| compound | symmetry | case | functional | result |
|---|---|---|---|---|
| IrNi5 | P-62m | (10-10) surface, 11.3 Å film | HSE03 | net magnetization 0.94 μB per atom |
| Nb₂BAs | P6₃/mmc | antimony substitutional on arsenic (Sb_{As}), 1-in-8 replacement | optB88-vdW | density of states N(E) averaged over approximately E_F ± 0.4 eV 0.320 states/eV per atom |